monoclinic ordered Sc2Te0.5Se2.5 (#5)
functional: GGA-PBEsol
median optical transition energy: 2.970 eV

tetragonal Co2TiGe (#131)
functional: PET-OMat-S (machine-learned potential)
polycrystalline shear wave velocity: 2.842 km/s
Debye temperature from elastic wave velocities: 406.1 K

scheelite-type potassium pertechnetate, (001) biaxial strain, ε = +1.6%
functional: rSCAN
average electron effective mass: 2.72 mₑ

Ti6CuP2 (P-62m)
functional: r²SCAN
atomic volume: 15.0 Å³/atom